Computed values

We ran GW (G0W0@r2SCAN) on AlGaIn2Se6 [#6] and found that its calculated band gap is 1.73 eV.
We ran r2SCAN+rVV10 on KAuBr2 [I-42m] and found that its volume is 31.1 Å³/atom.
When AuBiO2 [#15] is calculated with r2SCAN, of the electrons alone, the birefringence is 0.611 and the refractive index is 2.587.
We ran r2SCAN meta-GGA on Fe3NNi [#221] and found that its root-mean-square Fermi velocity is 2.76 10⁵ m/s and its excess of the majority spin's squared plasma frequency over the minority's is -1.1 eV².
We ran r2SCAN meta-GGA on O6Se2Ti [#147] and found that its calculated band gap is 2.59 eV.
We ran linear response in PBEsol on N2ScZr [#166] and found that its electron-phonon coupling λ is 0.46.
We ran HSE06 hybrid DFT on BaN2V [#64] and found that its calculated least direct gap is 1.31 eV.
When Pd4Y3 [#148] is calculated with r2SCAN meta-GGA, the density is 7.98 g/cm³, the energy above competing phases is -7 meV/atom, the cohesive energy is 5.04 eV/atom and the states at Fermi level is 0.39 per eV per atom.
When B2ScTc [#38] is calculated with r2SCAN meta-GGA, the density is 6.25 g/cm³, the energy above competing phases is 47 meV/atom, the cohesive energy is 6.37 eV/atom and the states at Fermi level is 0.02 per eV per atom.
When Br4H2Lu3 [#164] is calculated with r2SCAN+rVV10, the net moment is 0.00 μB/atom.
We ran r2SCAN+rVV10 on BiISr [#11] and found that its calculated band gap is 0.00 eV.
When CaAuZn [Pnma] is calculated with r2SCAN+rVV10, the width of the hyperbolic range of photon energy is 0.00 eV, the chroma C* is 7, the lightness L* is 80, the redness a* is -2, the yellowness b* is -7 and the least plasma energy over polarisations is 4.28 eV.